DFT results

Compound & Symmetry & Case & Method & Remark & Result \\
\hline
Cs$_{2}$LiAgThO$_{4}$ & Cm, No. 8 & in the Rb$_{2}$LiAgThO$_{4}$ lattice & HSE & - & wavenumber of the lowest-lying optical phonon at the Brillouin zone centre (negative if imaginary) 53.07 cm^-1 \\
Zr$_{2}$In & I4/mmm, No. 139 & - & BLYP & - & wavenumber of the lowest-lying optical phonon at the Brillouin zone centre (negative if imaginary) 82.29 cm^-1 \\
In$_{3}$GaAlP$_{5}$ & Cm, No. 8 & under 6 GPa & r²SCAN & - & wavenumber of the lowest-lying optical phonon at the Brillouin zone centre (negative if imaginary) 59.28 cm^-1; average high-frequency dielectric constant 8.764; directionally averaged long-wavelength refractive index 2.960 \\
Cs$_{2}$AgAuTiS$_{4}$ & C222, No. 21 & under 0.5 GPa & GGA-PBEsol & - & wavenumber of the lowest-lying optical phonon at the Brillouin zone centre (negative if imaginary) 34.07 cm^-1; average high-frequency dielectric constant 5.784; directionally averaged long-wavelength refractive index 2.405 \\
Ba$_{2}$AgAu$_{4}$As$_{3}$ & P-4m2, No. 115 & in the Ba$_{2}$AgAu$_{4}$Sb$_{3}$ lattice & r²SCAN & - & wavenumber of the lowest-lying optical phonon at the Brillouin zone centre (negative if imaginary) -36.97 cm^-1 \\
SnMoS4 & Cm & +3% biaxial strain in the (100) plane & r2SCAN+rVV10 & doubtful: this method may have relaxed the cell to another structure than the given one & wavenumber of the lowest-lying optical phonon at the Brillouin zone centre (negative if imaginary) 64.00 cm^-1 \\
PbTe2 & I4/mcm & +6.75% shear strain between [110] and [001] & r²SCAN & - & wavenumber of the lowest-lying optical phonon at the Brillouin zone centre (negative if imaginary) -28.84 cm^-1 \\
Ta2ZrTiN4 & P3m1 & - & PET-OMAD-S (machine-learned potential) & - & wavenumber of the lowest-lying optical phonon at the Brillouin zone centre (negative if imaginary) 95.07 cm^-1 \\
BeMg$_{4}$SSe$_{4}$ & R3m, No. 160 & - & r²SCAN & - & wavenumber of the lowest-lying optical phonon at the Brillouin zone centre (negative if imaginary) 37.14 cm^-1 \\
Fr$_{3}$LaF$_{6}$ & I4/m, No. 87 & - & PET-MAD-S 1.6+D3(BJ) (machine-learned potential) & - & wavenumber of the lowest-lying optical phonon at the Brillouin zone centre (negative if imaginary) 13.88 cm^-1 \\
HfVS$_{2}$Te$_{2}$ & P-6m2, No. 187 & in the HfMoS$_{2}$Te$_{2}$ lattice & r2SCAN+rVV10 & - & wavenumber of the lowest-lying optical phonon at the Brillouin zone centre (negative if imaginary) 20.60 cm^-1 \\
Nb$_{4}$N$_{5}$ & I4/m, No. 87 & uniaxial strain ∥ [100]: +1.5% & HSE & - & wavenumber of the lowest-lying optical phonon at the Brillouin zone centre (negative if imaginary) 115.6 cm^-1 \\